VRuCoSi3 in R3m by SevenNet-0 (machine-learned potential) -> shear modulus (Hill average) 10.35 GPa, Young's modulus (Hill average) 30.49 GPa, elastic constant C11 189.5 GPa, elastic constant C12 173.3 GPa, elastic constant C13 182.1 GPa, elastic constant C33 217.1 GPa